Formula & Space group & Method & Highest principal lattice thermal conductivity (LTC) at room temperature from an r2SCAN phonon BTE calculation [W m⁻¹ K⁻¹] \\
\hline
BaUO$_4$ & Pbcm & r2SCAN meta-GGA & 3.17 \\